DFT results

| compound | space group | case | functional | remark | result |
|---|---|---|---|---|---|
| SrCa₂Cu₂ | Cc, No. 9 | neutral vacancy on the Ca sublattice (VCa) (3-fold site), cell size N_atoms = 30 | r2SCAN | - | density of states within about 0.4 eV of the Fermi energy 0.626 states/eV per atom |
| Si₈C₇Ge | F-43m, No. 216 | neutral Ge-on-Si antisite (GeSi) (3-fold site), pure-element reservoirs, 64-atom supercell | SevenNet-l3i5 (machine-learned potential) | - | E_f 1.1 eV |
| Hf₂Ta₂NbC₅ | I4/mmm, No. 139 | (001) surface, 11.2 Å thick | PBEsol | - | surface energy γ 1.9 J/m² |
| V₃Mo₈ | C2/m, No. 12 | (100) surface, 4.7 Å thick | r2SCAN+SOC | - | surface energy γ 3.2 J/m² |
| CuInHfSe4 | Imma | - | r2SCAN | - | lattice constant a 7.642 angstrom; length of lattice vector b 7.759 angstrom; c lattice constant 11.22 angstrom |
| Ti2Ta4Nb | P-1 | - | HSE12s | - | computed Eg 0.0 eV |
| Y₂MnGa₃ | P6₃/mmc, No. 194 | - | r2SCAN | - | lattice constant a 5.595 angstrom; c lattice constant 8.587 angstrom; calculated density 6.305 g/cc; average nearest-neighbour interatomic distance 2.829 angstrom; min. internuclear distance 2.697 angstrom |
| Hf2ZrSn2S10 | Cm | - | GAM | doubtful: it includes the strain energy of another functional's geometry | enthalpy of formation -0.7 eV per atom |
| Hf₂CoRh | P4/mmm, No. 123 | - | MS-PBEl | doubtful: the cells may be in different spin or electronic states, so their differences needn't come from the stated change | density of states within about 0.4 eV of the Fermi energy 0.979 states/eV per atom |
| InCu₃O₂ | Cmce, No. 64 | (110) surface, 6.9 Å thick | r2SCAN | - | conduction band minimum below the vacuum level 4.1 eV |
| CsK2OsO4 | I-4m2 | Co substituting for Os, 1 in 4 | r2SCAN | - | density of states within about 0.4 eV of the Fermi energy 0.317 states/eV per atom; degree of spin polarisation around EF -0.37 %; total magnetic moment per cell 3.88 μB; largest on-site spin moment 2.078 μB |
| zinc silicate-V | Imma, No. 74 | Cu on the Si site (CuSi), 1 in every 4 substituted | PBEsol | doubtful: the moment doesn't fit the electron count, so bands are partly filled on this k-mesh | total magnetic moment per cell 2.8 μB; largest on-site spin moment 0.826 μB |